First-principles data

orthorhombic ordered Ba₀.₅Sr₀.₅ZrO₃ (space group Amm2), +3% (100) biaxial strain | MACE-MPA-0 (machine-learned potential) | strain energy Es 21.41 meV/atom | direction-averaged in-plane stress σip (positive for tension) 6.589 GPa
BaCaTi2O6 (space group Imm2), +2% biaxial strain in the (100) plane, other dimensions held | rigid-ion Morse (force field) (remark: doubtful) | strain energy Es 11.79 meV/atom | direction-averaged in-plane stress σip (positive for tension) 7.390 GPa
orthorhombic ordered In₀.₅Ga₀.₅P₀.₅Sb₀.₅ (space group Pmm2), +1.2% (100) biaxial strain | r2SCAN | strain energy Es 2.868 meV/atom | direction-averaged in-plane stress σip (positive for tension) 1.458 GPa
orthorhombic AuAg₂CuIn₁₂ (space group Pmm2), -1.6% (100) biaxial strain | PET-OMat-S (machine-learned potential) | strain energy Es 1.201 meV/atom | direction-averaged in-plane stress σip (positive for tension) -0.491 GPa
hexagonal Ta₂Nb₂VMoN₆ (space group P-6), +3% axial strain along [0001] at fixed cross-section | PET-OMAD-S (machine-learned potential) | strain energy Es 16.95 meV/atom | uniaxial stress (tension positive) 16.26 GPa
monoclinic SnGe₂Se₃ (space group Cm), +1.6% (001) biaxial strain | PBEsol | strain energy Es 2.803 meV/atom | direction-averaged in-plane stress σip (positive for tension) 1.188 GPa
hexagonal Ru₃Pt (space group P-6m2), -0.5% (0001) biaxial strain | PET-MAD-S 1.6 (machine-learned potential) | strain energy Es 1.148 meV/atom | direction-averaged in-plane stress σip (positive for tension) -2.681 GPa
monoclinic Y₂GeSiO₇ (space group Cm), under uniaxial strain of -1% in the [001] direction | MACE-MPA-0+D3(BJ) (machine-learned potential) | strain energy Es 0.444 meV/atom | uniaxial stress (tension positive) -1.027 GPa
β-GeBr₄, +1.5% (001) biaxial strain | LDA | strain energy Es 0.852 meV/atom | direction-averaged in-plane stress σip (positive for tension) 0.284 GPa
rhombohedral ordered InP₀.₅Sb₀.₅ (space group R3m), under uniaxial strain of -1.5% in the [0001] direction | CHGNet 0.3.0 (machine-learned potential) | strain energy Es 0.188 meV/atom | uniaxial stress (tension positive) -0.178 GPa
theta-TaN (space group P-6m2), +0.5% biaxial strain in the (0001) plane | CHGNet 0.3.0 (machine-learned potential) | strain energy Es 0.500 meV/atom | direction-averaged in-plane stress σip (positive for tension) 1.267 GPa
orthorhombic CoB (space group Pnma), under uniaxial strain of -1.2% in the [100] direction | SevenNet-l3i5 (machine-learned potential) | strain energy Es 0.807 meV/atom | uniaxial stress (tension positive) -2.778 GPa
orthorhombic ordered Ta₀.₅Nb₁.₅AsBi (space group Pmm2), under uniaxial strain of +3% in the [001] direction | PBEsol | strain energy Es 6.642 meV/atom | uniaxial stress (tension positive) 3.454 GPa
gamma-GaSe (space group R3m), +3% biaxial strain in the (0001) plane, other dimensions held | LDA | strain energy Es 16.18 meV/atom | direction-averaged in-plane stress σip (positive for tension) 3.406 GPa
monoclinic Fe₅CoNi₂B₈ (space group Pm), under uniaxial strain of +2% in the [100] direction | rSCAN (remark: doubtful) | strain energy Es 2.668 meV/atom | uniaxial stress (tension positive) 5.552 GPa
Mg3Sb2 (space group P-3m1), -3% biaxial strain in the (10-10) plane | PW91 | strain energy Es 10.99 meV/atom | direction-averaged in-plane stress σip (positive for tension) -2.260 GPa